- F-for-OH exchanged GaN(10-10) at 2.0 per nm², with one OH on each top Ga and one H on each top N before the exchange, 0.99 nm² surface cell: RPBE//r²SCAN+rVV10 change in the vacuum level from the unmodified surface, with potentials aligned deep in the slab 0.45 eV